DFT results

compound & space group & system & method & remark & result \\
\hline
AgCuIn2S4 & C2 & - & HSEsol & - & theoretical band gap 1.18 eV \\
ordered Ba0.5Sr0.5In2O4 & #162 & - & GGA-PBEsol & - & electron effective mass 0.25 m_e \\
Ge5NbSiTi2 & #5 & - & PET-OMAD-S (machine-learned potential) & - & formation energy -0.52 eV/atom \\
RuCoNi & P3m1 & - & SevenNet-0 (machine-learned potential) & - & formation energy 0.14 eV/atom \\
CuPdTa4 & #123 & - & r²SCAN & doubtful & density of states within about 0.2 eV of the Fermi level 0.996 states/eV per atom \\
KMnBr6 & R-3 & on the lattice of KReBr6 & r²SCAN & - & magnetic moment 0.50 μB/atom \\
BaBe2ZnB2O6F2 & P-3 & - & HSE & - & volume 10.2 Å³/atom \\
Cl6CsMnY & #149 & - & BLYP & - & largest spin moment on one atom 4.489 μB \\
C9H7N3OTe & #2 & - & r²SCAN+D3(BJ) & - & formation energy -0.08 eV/atom \\
NaLiSn4Cl10 & I422 & - & rev-vdW-DF2 & - & hole mass (harmonic mean over directions) 1.151 m_e \\
CoO6PdSr & #149 & - & r²SCAN & - & density 4.933 g/cm³; mean distance to the nearest neighbour 1.921 Å; lattice constant a 5.024 Å; lattice constant c 5.374 Å; mean distance from the Co site to its 6 nearest neighbours 1.832 Å \\
Li3SbS3 (lithium thioantimonate(III)) & #148 & +2% isotropic strain within the (0001) plane & LDA & - & hole mass (harmonic mean over directions) 0.968 m_e \\
BiPtSe & #31 & shear strain of +1.5% between the [001] and [100] directions & GGA-PBEsol & - & density of states within about 0.2 eV of the Fermi level 0.534 states/eV per atom; energy relative to the unstrained cell 0.399 meV/atom; shear stress 0.359 GPa \\
AgCo8Ni & #156 & - & PBEsol+DMFT & - & largest lasting moment of a d shell in the paramagnet 0.893 μB; largest instantaneous moment of a d shell 1.642 μB; mass enhancement of the quasiparticles 2.217 \\
GeMoSi2Ti4 & #65 & - & r²SCAN & - & density of states within about 0.4 eV of the Fermi level 0.679 states/eV per atom; energy relative to the Imm2 order -62.88 meV/atom \\
C4H12Br4FeP & F-43m & -1% biaxial strain in the (001) plane & LDA & - & largest spin moment on one atom 3.566 μB \\
C2H9N4O4Bi & #9 & - & HSE06+BSE & - & binding energy of the lowest direct exciton 1.667 eV; energy of the lowest bright exciton 3.439 eV; refractive index at 589 nm with excitons 1.890 \\
ordered Mg0.5Zn0.5Na2SiSe4 & #38 & under 1 GPa pressure & vdW-DF & - & theoretical smallest direct gap 1.395 eV \\
ordered InSe0.5S0.5 & #164 & - & HSE06@PBE & - & theoretical band gap 1.32 eV \\
Ti2VW3 & #123 & - & GGA-PBEsol & - & bulk modulus 219 GPa \\
Bi2O2S (bismuth oxysulphide) & #58 & under 1.5 GPa pressure & HSE & doubtful: the cell's symmetry or starting geometry may have kept it from a lower structure & theoretical band gap 1.57 eV \\
Ag5Sn & #38 & - & PET-MAD-S 1.6 (machine-learned potential) & - & volume 18.5 Å³/atom \\
AlAs2Ga2P & #156 & - & GGA-PBEsol & - & theoretical smallest direct gap 1.031 eV \\
C4H6O4 & #14 & - & rVV10 & - & formation energy -0.63 eV/atom \\
ordered Hf2CoAs0.75P0.25 & #8 & - & r²SCAN & - & density 11.87 g/cm³; mean distance to the nearest neighbour 2.494 Å; lattice constant a 10.48 Å; lattice constant b 7.258 Å; lattice constant c 7.604 Å; β of the conventional cell 111.8 ° \\
Ru4Ta & #87 & - & MACE-MPA-0 (machine-learned potential) & - & lowest optical phonon at the zone centre (negative if imaginary) 95.96 cm⁻¹ \\
HgSbZn & #186 & - & SevenNet-0 (machine-learned potential) & - & formation energy 0.08 eV/atom \\
Ag3KO6Rb2 & #12 & ordered C2/m structure with 33% unlike-atom pairs & HSE & - & theoretical band gap 2.37 eV \\
Al2As3Ga & #156 & - & MGGAC & - & electron effective mass 0.34 m_e \\
Fe7Mn & Pmmm & - & GGA-PBEsol & without LO-TO splitting & highest zone-center phonon 340 cm-1 \\
Hf2O9SnSr3 & #123 & under 1.5 GPa pressure & HSE06@PBE & - & theoretical band gap 4.79 eV \\
Ga2SSe2 & #9 & - & r²SCAN & - & theoretical band gap 2.03 eV \\